Computed values

[optB88-vdW//rev-vdW-DF2] dissociation of CHNH2* into CNH2* and H* on the Si-terminated TiSi(210) surface (lattice parameters b < c < a) (remark: not checked against measurements): ΔE_rxn (species adsorbed separately) = 0.40 eV
[HSE06 on r²SCAN geometries] amorphous In-Ga-Zn-O (In:Ga:Zn = 2:1:1), In atom (bonded to 6 O at 2.10 to 2.42 Å), no defects, quench #6 (remark: such values missed their lab check, which had only other elements; a learned potential made the glass; the sign means little, as η is near 1): QCC C_Q for In-115 = -259 MHz
[optB88-vdW//r²SCAN+rVV10] OH-terminated wz-CoO(0001), 5.7 bridge-bonded OH per nm², a model for cobalt's native oxide, tetrakis(dimethylamido)hafnium adsorbed on a full inhibitor layer of butanethiol (bound by BuSH + OH* → C4H9S* + H2O; 5.7 per nm²), less one molecule per cell,, A = 1.40 nm² per cell (remark: not checked against measurements; this method nearly closes the oxide's gap): molecular adsorption energy (negative if bound) = -0.76 eV
[r²SCAN with semicore states] amorphous In-Ga-Zn oxide (In:Ga:Zn = 1:1:2), O atom (bonded to 2 In and 2 Zn at 2.03 to 2.12 Å), defect-free, quenched sample 6 (remark: such values missed their lab check; a learned potential made the glass): ¹⁷O quadrupole coupling constant (C_Q) = -3.21 MHz